Computed values

* Ca3Y3As2PS3 [Cm]: HSE06 mean bond length at the As site for 6-fold coordination 2.874 Å, mean bond length at the P site for 6-fold coordination 2.836 Å
* Te2AsPS [C2/m]: rVV10 mean bond length at the As site for 6-fold coordination 2.789 Å, mean bond length at the P site for 6-fold coordination 2.754 Å
* Sc5PBiAs3 [Imm2]: r²SCAN mean bond length at the As site for 6-fold coordination 2.768 Å
* Y6As4PBi [C2/m]: r²SCAN mean bond length at the As site for 6-fold coordination 2.930 Å, mean bond length at the P site for 6-fold coordination 2.888 Å
* LaY5Sb4As2 [P1]: r²SCAN mean bond length at the As site for 6-fold coordination 3.012 Å
* Tl3SbAs2Te6 [C2/m]: r²SCAN mean bond length at the As site for 6-fold coordination 2.938 Å, mean bond length at the Sb site for 6-fold coordination 3.077 Å
* MoCrAs4 [Cm]: r²SCAN mean bond length at the As site for 6-fold coordination 2.618 Å
* Te4As3PS2 [Cm]: rVV10 mean bond length at the As site for 6-fold coordination 2.824 Å, mean bond length at the P site for 6-fold coordination 2.852 Å
* AsP3Te6 [Cm]: rVV10 mean bond length at the As site for 6-fold coordination 2.959 Å, mean bond length at the P site for 6-fold coordination 2.942 Å